Simulation summary

Formula, Case, Method, Remark, Ti 2p3/2 relative binding energy (substrate line set to zero) [eV]
pristine (001) facet of C54-type TiSi2, "surface Ti atom (bonded to 2 H and 8 Si, and to B of the adsorbate; 0.1 Å above the adsorbate-free surface's top heavy atom) beside reacted B2H6 (rearranged), coverage 0.64 per nm²", RPBE ΔSCF on r2SCAN+rVV10 geometries, "its lab check passed, but had no case like this; the thin slab distorts; the surface is metastable, as it has a lower form; other products may be lower", 0.72
TiN(100) (clean surface), "surface Ti atom (bonded to 5 N, and to O of the adsorbate; 0.1 Å below the adsorbate-free surface's top heavy atom) beside intact adsorbed HCOOH, coverage 0.86 per nm²", RPBE ΔSCF on r2SCAN+rVV10 geometries, "its lab check passed, but had no case like this; at best metastable, as a reacted form is lower", 0.15